DFT results

formula	case	functional	zinc-67 nuclear quadrupole coupling constant (NQCC) [MHz]	Voronoi spin population of the atom [electrons]
zinc(II) oxide (ZnO)	Ag–S defect pair (AgZn–SO), charge 0, spin 1/2, about C3v symmetry, nucleus: Zn with 3 O at 1.95 to 1.96 Å and 1 S at 2.27 Å, 3.78 Å from the atom with the most spin, mean of 3 alike	DD-PBE0 on HSE06 geometries	13.1	0.008